PuP5 in P2_1/m | r2SCAN shifted to the HSE06 gap | index of refraction at 4° to the a-axis for a wavelength of 589 nm 4.28 | refractive index for 589 nm light polarised parallel to the b-axis 4.46 | principal refractive index at 589 nm (axis nearly normal to the ab plane) 4.50
K2AgAuO4 in Amm2 | r2SCAN shifted to the HSE06 gap | index of refraction for a-polarized light (589 nm) 2.34 | refractive index for 589 nm light polarised parallel to the b-axis 1.63 | n_c(589 nm) 2.15
BiScO4 in Cmmm | r2SCAN shifted to the HSE06 gap | index of refraction for a-polarized light (589 nm) 2.46 | refractive index for 589 nm light polarised parallel to the b-axis 2.24 | n_c(589 nm) 2.33
Rb2ReO4 in C2/m | r2SCAN shifted to the HSE06 gap | n(589 nm, E ⊥ ab) 1.77 | refractive index for 589 nm light polarised parallel to the b-axis 1.85 | index of refraction for a-polarized light (589 nm) 1.87
BaCoOsO6 in P312 | r2SCAN+U shifted to the HSE06 gap | n_o(589 nm) 2.91 | n_c(589 nm) 2.65
La3AsO6 in Cmc21 | r2SCAN shifted to the HSE06 gap | index of refraction for a-polarized light (589 nm) 2.04 | refractive index for 589 nm light polarised parallel to the b-axis 2.04 | n_c(589 nm) 1.98
CsCeCdS3 in Cmcm | r2SCAN+rVV10 shifted to the HSE06 gap | index of refraction for a-polarized light (589 nm) 2.08 | refractive index for 589 nm light polarised parallel to the b-axis 1.99 | n_c(589 nm) 2.07
Fe4OF7 in Cm | r2SCAN+U shifted to the HSE06 gap | refractive index for 589 nm light polarised parallel to the b-axis 1.63 | index of refraction at 5° to the a-axis for a wavelength of 589 nm 1.68 | principal refractive index at 589 nm (axis nearly normal to the ab plane) 1.89